First-principles data

Calculations on oxygen vacancy near the a-HfO2/a-InGaZnO4 interface (1.9 Å into the amorphous HfO2 from interface 1, total charge +2, reaction: H in the O vacancy + H on a nearby anion → the vacancy + H2) with HSE06 (remark: one path at one site in one model; the reactants have a lower arrangement; not checked against measurements) yield an E_a,fwd of 0.55 eV and an energy change of the reaction (products minus reactants) of 0.11 eV.
Calculations on a near-interface Si dangling bond with three N back-bonds at Si3N4 on both polar faces of Al0.25Ga0.75N (1.0 Å into the amorphous Si3N4 from interface 2, the N face, (000-1), of Al0.25Ga0.75N against Si3N4, total charge +1, reaction: Si-H + H on an anion → bare Si + H2) with r2SCAN (remark: one path at one site in one model; not checked against measurements) yield an E_a,fwd of 1.84 eV.